Simulation summary

amorphous multicomponent oxide with In, Ga and Zn cations in a mole ratio of 5:1:6, In atom (with a share of the trapped electrons; neighbours O at 2.11, 2.14, 2.20 and 2.38 Å; nearest metal Ga at 2.75 Å; 5.27 Å from the defect) at interstitial H (charge -1; as a hydroxyl; nearest metals Zn at 2.4 Å, Zn at 2.4 Å, Zn at 2.4 Å, Ga at 2.6 Å and In at 2.7 Å) / DFT-r2SCAN (remark: a learned potential made the glass; it may ionize in a larger cell; metals trap two of the electrons, and in HSE06 such forms are almost never as stable as charge +1; includes a lasting rearrangement of the glass) / gain of s electrons in the atom's sphere (relative to the same atom without the defect): 0.10
amorphous In-Ga-Zn oxide (In:Ga:Zn = 5:1:3), In atom (with a share of the trapped electrons; neighbours O at 2.14, 2.21, 2.25, 2.35 and 2.48 Å; nearest metal In at 2.84 Å; 2.5 Å from the defect) at interstitial H (charge -1; as a hydroxyl; nearest metals In at 2.5 Å, In at 2.5 Å, Zn at 2.5 Å, In at 2.6 Å and In at 2.7 Å) / DFT-r2SCAN (remark: a learned potential made the glass; it may ionize in a larger cell; metals trap two of the electrons, and in HSE06 such forms are almost never as stable as charge +1; includes a lasting rearrangement of the glass) / gain of s electrons in the atom's sphere (relative to the same atom without the defect): 0.10
amorphous multicomponent oxide with In, Ga and Zn cations in a mole ratio of 2:1:2, Ga atom (with a share of the trapped electrons; neighbours O at 1.94, 1.96 and 1.97 Å; nearest metal Zn at 2.61 Å; 1.34 Å from the defect) at an O vacancy (charge 0; the missing O was bonded to 2 Ga and 1 Zn; nearest metals Ga at 1.3 Å, Zn at 1.9 Å, Ga at 2.7 Å, Zn at 2.8 Å and In at 3.4 Å) / DFT-r2SCAN (remark: a learned potential made the glass; includes a lasting rearrangement of the glass) / gain of s electrons in the atom's sphere (relative to the same atom without the defect): 0.14
amorphous indium-gallium oxide (2:1 In:Ga), In atom (with a share of the trapped electrons; neighbours O at 2.10, 2.13, 2.17 and 2.24 Å; nearest metal In at 2.99 Å; 2.02 Å from the defect) at an O vacancy (charge 0; the missing O was bonded to 3 In; nearest metals In at 1.7 Å, In at 2.0 Å, In at 2.2 Å, In at 3.2 Å and In at 3.3 Å) / DFT-r2SCAN (remark: a learned potential made the glass) / gain of s electrons in the atom's sphere (relative to the same atom without the defect): 0.05